First-principles data

According to r2SCAN on r2SCAN+rVV10 geometries, a Si atom (in H3OSi; bonded to 2 H and O, and to O of the surface) of the adsorbed product of the step O-SiH2I* + H2O → O-SiH2(OH)* + HI (earlier: SiH2I2 binds at O-H and loses I as HI) on amorphous SiO2 with 4.1 OH per nm² (coverage 0.69 per nm²) (remark: one small patch, and a learned potential made the glass; the surface is metastable, as it has a lower form; the product may have lower forms) has an atoms-in-molecules (AIM) charge on Si in the ground state of 2.94 e, a Bader charge of Si with the core hole (hole charge included) of 2.63 e and a screening electrons gained by the adsorbate with the core hole (Bader count, which overstates charge transfer) of 0.24.
According to r2SCAN on r2SCAN+rVV10 geometries, a surface Si atom (bonded to 3 Si, and to C of the adsorbate; 0.5 Å below the adsorbate-free surface's top heavy atom) beside intact adsorbed W(CO)6 on bare (100)-oriented silicon surface with asymmetric dimers in a primitive (2×2) pattern (adsorbed at an areal density of 0.85/nm²) (remark: at best metastable, as a reacted form is lower) has an atoms-in-molecules (AIM) charge on Si in the ground state of 0.46 e and a Bader charge of Si with the core hole (hole charge included) of -0.86 e.
According to r2SCAN on r2SCAN+rVV10 geometries, a surface Si atom (bonded to 3 N, and to O of the adsorbate; 0.2 Å below the adsorbate-free surface's top heavy atom; one of 2 alike) beside reacted acetylacetone (enol) (split into C5H7O2 (on N and Si) and H (on N)) on bare β-Si3N4(0001) (coverage 0.67 per nm²) (remark: the surface is metastable, as it has a lower form; other products may be lower) has an atoms-in-molecules (AIM) charge on Si in the ground state of 3.12 e, a Bader charge of Si with the core hole (hole charge included) of 3.14 e and a CLS_max − CLS_min for Si 2p3/2 over like atoms (initial state) of 0.09 eV.
At the r2SCAN level, As substituting for Si in 4H-SiC [#186] (4H polytype, charge +1, on the Si site with 4 C at 1.88 to 1.89 Å, atom: Si with 4 C at 1.87 to 1.90 Å, 3.1 Å from the defect) shows a QTAIM atomic charge of Si in the ground state of 2.74 e and a defect-induced change in the Bader charge on silicon of 0.00 e.
According to r2SCAN on r2SCAN+rVV10 geometries, a Si atom (bonded to 3 H, and to 2 Ni of the surface; one of 2 alike) of intact adsorbed Si2H6 on bare NiSi(010), in the setting Pnma, whose b is the shortest axis (coverage 0.89 per nm²) (remark: the thin slab distorts; the surface is metastable, as it has a lower form; at best metastable, as a reacted form is lower) has an atoms-in-molecules (AIM) charge on Si in the ground state of 1.92 e, a Bader charge of Si with the core hole (hole charge included) of 0.87 e, a screening electrons gained by the adsorbate with the core hole (Bader count, which overstates charge transfer) of 1.03 and a CLS_max − CLS_min for Si 2p3/2 over like atoms (initial state) of 0.06 eV.
At the r2SCAN on r2SCAN+rVV10 geometries level, a surface Si atom (bonded to 3 Co and 2 Si, and to N of the adsorbate; 0.1 Å above the adsorbate-free surface's top heavy atom; one of 2 alike) beside intact adsorbed Zr(NEtMe)4 on bare CoSi2(111), ending in a Si-Co-Si trilayer (coverage 0.91 per nm²) shows an atoms-in-molecules (AIM) charge on Si in the ground state of 0.91 e and a Bader charge of Si with the core hole (hole charge included) of 0.06 e.